First-principles data

With PBEsol with a finer k-mesh on r²SCAN+rVV10 geometries, we obtain for a shorted metal-ferroelectric-metal structure of Pca2_1 Hf0.5Zr0.5O2(001) with Mo(110) as top and bottom electrodes (8 cation planes thick, ordered alloy, bcc Mo strained to fit the film, abrupt single-domain model, polarization counted from cubic fluorite, polarized from bottom to top, with one O vacancy between cation planes 7 and 8 from the bottom, on a site that is threefold in the bulk, one per 79 Å², neutral cell) (remark: not checked against measurements) a formation energy of a vacancy with respect to O2 at 0 K, without correction of 5.63 eV. Calculations on a short-circuited Ir(111)/Hf0.5Zr0.5O2(111)/Ir(111) capacitor with the film in the ferroelectric Pca2_1 phase (6 cation planes thick, ordered alloy, fcc Ir strained to fit the film, abrupt single-domain model, polarization counted from cubic fluorite, polarized from bottom to top, with one O vacancy just under cation plane 6 from the bottom (by its place in the cubic fluorite), on a site that is fourfold in the bulk, one per 45 Å², neutral cell) with PBEsol with a finer k-mesh on r²SCAN+rVV10 geometries (remark: not checked against measurements) yield a formation energy of a vacancy with respect to O2 at 0 K, without correction of 4.85 eV. With PBEsol with a finer k-mesh on r²SCAN+rVV10 geometries, we obtain for a shorted capacitor of wurtzite Al0.67Sc0.33N (0001) between Pt(111) electrodes (8 cation planes thick, ordered alloy with zigzag chains of the rarer cation, fcc Pt strained to fit the film, abrupt single-domain model, polarized from bottom to top, with one N vacancy in the layer of cation plane 5 from the bottom, one per 55 Å², neutral cell) (remark: not checked against measurements) a formation energy of a vacancy with respect to N2 at 0 K, without correction of 3.59 eV.